Calculated properties

YAgGa2 (Pnma) by r2SCAN -> absorption of a small sphere in water (400 to 700 nm) 9.6 μm²/μm³, absorption of a small sphere in water (700 to 1350 nm) 3.0 μm²/μm³
Pd12GaBi3 (P4/mmm) by r2SCAN -> absorption of a small sphere in water (400 to 700 nm) 12 μm²/μm³, absorption of a small sphere in water (700 to 1350 nm) 3.0 μm²/μm³
Al₄AuRh₃ (P4/mmm, #123) by r2SCAN -> absorption of a small sphere in water (400 to 700 nm) 22 μm²/μm³, absorption of a small sphere in water (700 to 1350 nm) 5.7 μm²/μm³
Ga₆RhSr (P4/mmm, #123) by r2SCAN -> absorption of a small sphere in water (400 to 700 nm) 17 μm²/μm³, absorption of a small sphere in water (700 to 1350 nm) 4.9 μm²/μm³
GaAu₃Si (Cmcm, #63) by r2SCAN -> absorption of a small sphere in water (400 to 700 nm) 22 μm²/μm³, absorption of a small sphere in water (700 to 1350 nm) 6.6 μm²/μm³
CoCuTe₄ (C2/m, #12) by r2SCAN -> absorption of a small sphere in water (400 to 700 nm) 16 μm²/μm³, absorption of a small sphere in water (700 to 1350 nm) 3.8 μm²/μm³
Ti6O (P-31m) by r2SCAN -> absorption of a small sphere in water (400 to 700 nm) 13 μm²/μm³, absorption of a small sphere in water (700 to 1350 nm) 3.9 μm²/μm³
Al₂Ga₂In (C2/m, #12) by r2SCAN -> absorption of a small sphere in water (400 to 700 nm) 5.2 μm²/μm³, absorption of a small sphere in water (700 to 1350 nm) 2.0 μm²/μm³
Pd₈GeAs₂ (C2/m, #12) by r2SCAN -> absorption of a small sphere in water (400 to 700 nm) 19 μm²/μm³, absorption of a small sphere in water (700 to 1350 nm) 5.5 μm²/μm³
Ni₈La₃Sr (R3m, #160) by r2SCAN -> absorption of a small sphere in water (400 to 700 nm) 12 μm²/μm³, absorption of a small sphere in water (700 to 1350 nm) 4.2 μm²/μm³
Au₂Mg₂La₃Si₄ (Immm, #71) by r2SCAN -> absorption of a small sphere in water (400 to 700 nm) 13 μm²/μm³, absorption of a small sphere in water (700 to 1350 nm) 4.4 μm²/μm³
Y4PdSe3 (Cmmm) by r2SCAN -> absorption of a small sphere in water (400 to 700 nm) 23 μm²/μm³, absorption of a small sphere in water (700 to 1350 nm) 14 μm²/μm³
FeMnVGe (F4̄3m, #216) by r2SCAN -> absorption of a small sphere in water (400 to 700 nm) 5.8 μm²/μm³, absorption of a small sphere in water (700 to 1350 nm) 0.94 μm²/μm³
Zn₃PdLa₄ (P4/mmm, #123) by r2SCAN -> absorption of a small sphere in water (400 to 700 nm) 21 μm²/μm³, absorption of a small sphere in water (700 to 1350 nm) 5.6 μm²/μm³
Al₅AgPtLa (Imm2, #44) by r2SCAN -> absorption of a small sphere in water (400 to 700 nm) 12 μm²/μm³, absorption of a small sphere in water (700 to 1350 nm) 4.7 μm²/μm³
GaAg₂Ca (R3̄m, #166) by r2SCAN -> absorption of a small sphere in water (400 to 700 nm) 38 μm²/μm³, absorption of a small sphere in water (700 to 1350 nm) 3.6 μm²/μm³
Ca3MgAu2 (Immm) by r2SCAN -> absorption of a small sphere in water (400 to 700 nm) 41 μm²/μm³, absorption of a small sphere in water (700 to 1350 nm) 5.7 μm²/μm³
SnIn₂Ag₈ (C2/m, #12) by r2SCAN -> absorption of a small sphere in water (400 to 700 nm) 16 μm²/μm³, absorption of a small sphere in water (700 to 1350 nm) 2.7 μm²/μm³
AlCu₄La (Cmmm, #65) by r2SCAN -> absorption of a small sphere in water (400 to 700 nm) 26 μm²/μm³, absorption of a small sphere in water (700 to 1350 nm) 3.4 μm²/μm³
Ga₃MgCa (I4̄m2, #119) by r2SCAN -> absorption of a small sphere in water (400 to 700 nm) 11 μm²/μm³, absorption of a small sphere in water (700 to 1350 nm) 5.6 μm²/μm³
BiAuMg₃ (P2₁/m, #11) by r2SCAN -> absorption of a small sphere in water (400 to 700 nm) 12 μm²/μm³, absorption of a small sphere in water (700 to 1350 nm) 5.0 μm²/μm³
AlInZrSc (P4mm, #99) by r2SCAN -> absorption of a small sphere in water (400 to 700 nm) 15 μm²/μm³, absorption of a small sphere in water (700 to 1350 nm) 6.2 μm²/μm³
BaIn3Ga (I4mm) by r2SCAN -> absorption of a small sphere in water (400 to 700 nm) 12 μm²/μm³, absorption of a small sphere in water (700 to 1350 nm) 4.8 μm²/μm³
Ga₃Pd₄Mg (R3, #146) by r2SCAN -> absorption of a small sphere in water (400 to 700 nm) 19 μm²/μm³, absorption of a small sphere in water (700 to 1350 nm) 6.4 μm²/μm³
Ag₆SrSb₂ (P4/mmm, #123) by r2SCAN -> absorption of a small sphere in water (400 to 700 nm) 16 μm²/μm³, absorption of a small sphere in water (700 to 1350 nm) 10 μm²/μm³
Zn₃Ag₆Ba₂ (P6̄2m, #189) by r2SCAN -> absorption of a small sphere in water (400 to 700 nm) 23 μm²/μm³, absorption of a small sphere in water (700 to 1350 nm) 5.4 μm²/μm³
Sn₂AgSr (Cmcm, #63) by r2SCAN -> absorption of a small sphere in water (400 to 700 nm) 14 μm²/μm³, absorption of a small sphere in water (700 to 1350 nm) 6.1 μm²/μm³
CuPd₄Ca₂As₃ (P4̄m2, #115) by r2SCAN -> absorption of a small sphere in water (400 to 700 nm) 26 μm²/μm³, absorption of a small sphere in water (700 to 1350 nm) 8.6 μm²/μm³
Hf₂BBi (R3̄m, #166) by r2SCAN -> absorption of a small sphere in water (400 to 700 nm) 15 μm²/μm³, absorption of a small sphere in water (700 to 1350 nm) 4.3 μm²/μm³
Ru₄MoV₅ (P4/mmm, #123) by r2SCAN -> absorption of a small sphere in water (400 to 700 nm) 7.4 μm²/μm³, absorption of a small sphere in water (700 to 1350 nm) 3.5 μm²/μm³
In₅Mg₆Sr₃ (Immm, #71) by r2SCAN -> absorption of a small sphere in water (400 to 700 nm) 14 μm²/μm³, absorption of a small sphere in water (700 to 1350 nm) 3.8 μm²/μm³
ScMg8Au6 (R-3) by r2SCAN -> absorption of a small sphere in water (400 to 700 nm) 16 μm²/μm³, absorption of a small sphere in water (700 to 1350 nm) 5.4 μm²/μm³